Calculated properties

compound	system	theory	remark	energy of the initial state relative to the neutral dangling bond alone and H2O in the gas [eV]
a Si dangling bond (backed by three Si) near the interface of HfSiO4 on Si(001)	0.6 Å into the Si from interface 1, the upper (001) face of Si against HfSiO4, total charge 0, reaction: Si• + H2O → Si-OH + H	RPBE	one path at one site in one model; the released atom ends up bonded, not free; an end point may not be fully relaxed; the path dips below its start; the reactants have a lower arrangement; not checked against measurements	0.56
a C dangling bond (backed by three Si) near the interface of SiO2 on the polar faces of 4H-SiC	0.8 Å into the 4H-SiC from interface 2, the C face, (000-1), of 4H-SiC against SiO2, total charge 0, reaction: C• + H2O → C-OH + H	r2SCAN	one path at one site in one model; the released atom ends up bonded, not free; an end point may not be fully relaxed; the path dips below its start; not checked against measurements	-0.29
a Si dangling bond (backed by three Si) near the interface of HfO2 on Si(001)	0.7 Å into the Si from interface 2, the lower (001) face of Si against HfO2, total charge 0, reaction: Si• + H2O → Si-OH + H	RPBE	one path at one site in one model; the released atom ends up bonded, not free; an end point may not be fully relaxed; not checked against measurements	-0.05